{"formula": "tetragonal BeHgSn₂As₄", "sg": "I4̄2m", "xc": "HSE06", "calculated minimum direct energy gap [eV]": 0.443}
{"formula": "hexagonal YIn₂GaO₆", "sg": "P6̄m2", "xc": "HSE06", "calculated minimum direct energy gap [eV]": 3.276}
{"formula": "trigonal ordered Ge₀.₇₅Si₀.₂₅", "sg": "P3m1", "xc": "evGW0@r2SCAN", "remark": "doubtful", "calculated minimum direct energy gap [eV]": 0.872}
{"formula": "trigonal TlGeSbI₆", "sg": "P312", "xc": "r2SCAN+SOC", "calculated minimum direct energy gap [eV]": 1.703}
{"formula": "monoclinic GaPS₂Se₂", "sg": "C2", "xc": "HSE06", "calculated minimum direct energy gap [eV]": 3.009, "directionally averaged hole effective mass (harmonic mean) [m_e]": 0.749}
{"formula": "trigonal GaBP₂", "sg": "P3m1", "case": "(101̄0)-plane biaxial strain: +2.4%, cell clamped out of plane", "xc": "PBEsol", "remark": "doubtful: the gap is so narrow that the bands may be crossed or inverted", "calculated minimum direct energy gap [eV]": 0.875}
{"formula": "rhombohedral ScCd₃AlO₆", "sg": "R3m", "case": "keeping the ScZn₃AlO₆ lattice", "xc": "HSE06", "calculated minimum direct energy gap [eV]": 2.543}
{"formula": "hexagonal RbBrCl₂", "sg": "P6₃/mmc", "xc": "rSCAN", "calculated minimum direct energy gap [eV]": 2.737}
{"formula": "tetragonal ordered Sn₀.₁₂₅Ge₀.₁₂₅Si₀.₇₅", "sg": "P4̄2m", "case": "ε_biax = -2.4% in the (001) plane", "xc": "r2SCANh", "calculated minimum direct energy gap [eV]": 0.466}
{"formula": "2H-CrS₂", "xc": "rVV10", "calculated minimum direct energy gap [eV]": 0.874}
{"formula": "rhombohedral Al₇N₃Sb₄", "sg": "R3", "xc": "GW (G0W0 from HSE06)", "calculated minimum direct energy gap [eV]": 1.646}
{"formula": "AgGaSTe", "sg": "I212121", "xc": "r2SCAN-L", "calculated minimum direct energy gap [eV]": 0.948}
{"formula": "monoclinic ZnN₆", "sg": "P2₁/c", "case": "(100)-plane biaxial strain: +1.5%, cell clamped out of plane", "xc": "HLE16", "calculated minimum direct energy gap [eV]": 4.181}
{"formula": "trigonal LaYCu₂S₄", "sg": "P3̄m1", "xc": "HSE06", "calculated minimum direct energy gap [eV]": 3.442}
{"formula": "rhombohedral In₂Ga₃PAs₄", "sg": "R3m", "xc": "r²SCAN", "calculated minimum direct energy gap [eV]": 0.405}
{"formula": "monoclinic PbZn₃TeSe₃", "sg": "Pm", "xc": "HISS", "calculated minimum direct energy gap [eV]": 2.618, "directionally averaged hole effective mass (harmonic mean) [m_e]": 0.666, "Voigt–Reuss–Hill shear modulus [GPa]": 14.21, "Young's modulus (Voigt–Reuss–Hill average) [GPa]": 38.56, "ν_H": 0.357, "longitudinal sound speed in the polycrystalline material [km/s]": 3.282}
{"formula": "trigonal Cd₃Sn₃Se₅Te", "sg": "P3m1", "xc": "GW (G0W0 from HSE06)", "calculated minimum direct energy gap [eV]": 1.637}
{"formula": "KLaPo2", "sg": "P63/mmc", "xc": "HSE06", "calculated minimum direct energy gap [eV]": 2.469, "directionally averaged hole effective mass (harmonic mean) [m_e]": 0.433}
{"formula": "monoclinic BaAu₂SnO₂Se₂", "sg": "C2", "xc": "HSE06", "calculated minimum direct energy gap [eV]": 2.665}
{"formula": "tetragonal Rb₂SeCl₄IBr", "sg": "I4mm", "case": "ε_biax = +1.2% in the (110) plane", "xc": "r2SCANh", "calculated minimum direct energy gap [eV]": 2.888}
{"formula": "rhombohedral Ga₃AlAs₂Sb₂", "sg": "R3m", "case": "under uniaxial strain of +1% in the [11̄00] direction", "xc": "Hartree-Fock", "calculated minimum direct energy gap [eV]": 5.503}
{"formula": "monoclinic RbAgO₂", "sg": "C2/c", "xc": "r2SCANh", "calculated minimum direct energy gap [eV]": 2.699}
{"formula": "Sr2Sn", "sg": "Fm-3m", "xc": "HSE06", "calculated minimum direct energy gap [eV]": 0.916}
{"formula": "rhombohedral ordered Mg₀.₅Zn₀.₅Se", "sg": "R3m", "case": "ε_biax = -2.4% in the (0001) plane", "xc": "evGW0@r2SCAN", "calculated minimum direct energy gap [eV]": 3.406}